Simulation summary

Calculations on a scandium–vacancy defect pair (ScAl–VAl) in w-aluminum nitride (total spin moment of 2 μB in the -1 charge state and 1 μB in the -2 charge state) with HSE06 + one-dimensional multiphonon theory (remark: the carrier changes its orbital on the way; from an extrapolated curve; other routes probably dominate; such values missed their lab check badly, and real capture can be far faster) yield a direct multiphonon capture cross-section at 300 K (hole capture at charge -2) of 5e-22 cm², a direct multiphonon capture cross-section at 150 K (hole capture at charge -2) of 3.8e-22 cm², a direct multiphonon capture cross-section at 450 K (hole capture at charge -2) of 1.4e-21 cm², a direct multiphonon capture coefficient at 300 K (hole capture at charge -2) of 4.6e-15 cm³/s and an activation energy of the capture cross-section near 300 K (hole capture at charge -2) of 0.04 eV.
With HSE06 + one-dimensional multiphonon theory, we obtain for La on Zr's site next to a vacancy of O in HfZrO4 (Pc) (on the O site with 1 Hf + 2 Zr neighbours at a mean 2.11 Å, net spin 1 μB at charge +2 and 0 μB at charge +1) (remark: the host also self-traps holes; such values missed their lab check badly, and real capture can be far faster) a direct multiphonon capture cross-section at 300 K (hole capture at charge +1) of 1.5e-17 cm², a direct multiphonon capture cross-section at 150 K (hole capture at charge +1) of 1.1e-18 cm², a direct multiphonon capture cross-section at 450 K (hole capture at charge +1) of 5.6e-17 cm², a direct multiphonon capture coefficient at 300 K (hole capture at charge +1) of 1.1e-10 cm³/s and an activation energy of the capture cross-section near 300 K (hole capture at charge +1) of 0.09 eV.
Calculations on an oxygen divacancy (VO–VO) in baddeleyite-type hafnium dioxide (first O site 3-coordinate by Hf, mean 2.08 Å, second O site 3-coordinate by Hf, mean 2.08 Å, spin-only moments 1 μB (charge +3) and 0 μB (charge +2)) with r2SCAN + one-dimensional multiphonon theory with HSE06 coupling (remark: the pair isn't bound at some charges; from an extrapolated curve; other routes probably dominate; such values missed their lab check badly, and real capture can be far faster) yield a direct multiphonon capture cross-section at 300 K (electron capture at charge +3) of 3.3e-17 cm².
With HISS + one-dimensional multiphonon theory with HSE06 coupling, we obtain for an aluminum–carbon defect pair (AlSi–CSi) in β-silicon nitride (net magnetization 1 μB (q = 0), 0 μB (q = -1), metastable geometry for q = 0) (remark: from an extrapolated curve; near or past the s-wave limit, so it only shows fast capture; such values missed their lab check badly, and real capture can be far faster) a direct multiphonon capture cross-section at 300 K (hole capture at charge -1) of 1.2e-13 cm².